DFT results

YGaSe2 [R-3m]
functional: r2SCAN
formation energy per atom: -1.42 eV/atom